Computed values

Compound & Space group & Method & Remark & ΔHf [eV per atom] \\
\hline
tetragonal Sr-Pd-Pb compound SrPdPb3 & I4mm, No. 107 & AM05 & - & -0.37 \\
orthorhombic Sc-Pd-Ga compound Sc2PdGa2 & Amm2, No. 38 & r2SCAN & - & -0.77 \\
hexagonal Y-Pt-Pd-In compound YPtPdIn & P63mc, No. 186 & PBEsol & - & -0.91 \\
cubic Pb2HfNbO6 (lead hafnium niobium oxide) & Fm-3m, No. 225 & PBEsol & - & -2.27 \\
hexagonal Co-Ag-Pd compound Co12Ag3Pd & P-6m2, No. 187 & MACE-MPA-0 (machine-learned potential) & - & 0.21 \\
cubic Nb-Fe-Co compound NbFe4Co & F-43m, No. 216 & LDA & doubtful: it includes the strain energy of another functional's geometry & -0.10 \\
hexagonal In2SnP (indium tin phosphide) & P63/mmc, No. 194 & LDA & doubtful: it includes the strain energy of another functional's geometry & -0.01 \\
monoclinic CsVCl6 (cesium vanadium chloride) & C2/m, No. 12 & rev-vdW-DF2 & doubtful: it includes the strain energy of another functional's geometry & -1.47 \\
rhombohedral Hf-Mo compound Hf2Mo3 & R-3m, No. 166 & PBEsol & - & -0.08 \\
triclinic Ag2O3SeSiSr & P1, No. 1 & HSE06 & doubtful & -1.72 \\
BiSb5Se6Te3 & P3m1 & r2SCAN+D3(BJ) & - & -0.22 \\
PtAlIn & P4/nmm & r2SCAN & - & -0.78 \\
orthorhombic Cu-Pd-Ag-In compound CuPdAgIn & Pmm2, No. 25 & SevenNet-0 (machine-learned potential) & - & -0.19 \\
rhombohedral CdO8S2Sr & R-3, No. 148 & SevenNet-l3i5 (machine-learned potential) & - & -1.77 \\
SiSb4S7 & P-3m1 & PET-MAD-S 1.6 (machine-learned potential) & doubtful: it includes the strain energy of another functional's geometry & -0.19 \\
hexagonal Y-Pt-Ag compound Y3Pt2Ag3 & P-62m, No. 189 & SevenNet-0 (machine-learned potential) & - & -0.77 \\
triclinic C18H10F2N2Te4 & P-1, No. 2 & r2SCAN+D3(BJ) & - & -0.04 \\
orthorhombic HfV2Ta6C6 (hafnium vanadium tantalum carbide) & Immm, No. 71 & OFR2 & doubtful: it includes the strain energy of another functional's geometry & -0.62 \\
monoclinic SnSi5 (tin silicide) & P2/c, No. 13 & r2SCAN & - & 0.09 \\
trigonal Mn2Al2Si (manganese aluminum silicide) & P-3m1, No. 164 & PBEsol & - & -0.25 \\
tetragonal In3BiTe4 (indium bismuth telluride) & I4/mmm, No. 139 & r2SCAN & - & -0.32 \\
LiTl2CoF6 & C2/c & PBE+U & - & -2.37 \\
monoclinic MgTaVO6 (magnesium tantalum vanadium oxide) & Cm, No. 8 & RPA@r2SCAN & - & -2.75 \\
Ni3Zn & I4/mmm & vdW-DF & doubtful: it includes the strain energy of another functional's geometry & -0.12 \\